{"formula": "Pt4Ni3PdSi4 (platinum nickel palladium silicide)", "sg": "I-42m, #121", "xc": "WC", "remark": "doubtful: it includes the strain energy of another functional's geometry", "formation energy from the elements [eV per atom]": -0.67}
{"formula": "Zn2ZrTi", "sg": "P4mm", "xc": "HSE06", "formation energy from the elements [eV per atom]": -0.15}